{"compound": "ordered WS1.5Te0.5", "space_group": "Pmc21", "method": "PBE+D3(BJ)", "ε_s": 13.4}
{"compound": "MoB-type tungsten monoboride", "method": "MACE-MPA-0 (machine-learned potential)", "heat of formation [eV/atom]": -0.39, "measured": "formation enthalpy -66.1 kJ/mol (tetragonal, 298 K)"}
{"compound": "Ta2O5", "space_group": "Pmmn", "system": "-1.5% biaxial strain in the (100) plane", "method": "r²SCAN+D3(BJ)", "hole effective mass m_h* harmonically averaged over directions [m_0]": 2.134}
{"compound": "yttrium scandium oxide Y3ScO6", "space_group": "R3", "system": "+1% biaxial strain in the (10-10) plane, other dimensions held", "method": "DFT-PBEsol", "remark": "doubtful", "hole effective mass m_h* harmonically averaged over directions [m_0]": 2.529}